Formula  Symmetry  Method  Static dielectric constant
magnesium indium telluride (MgIn2Te4)  I-42m  r2SCAN+rVV10  11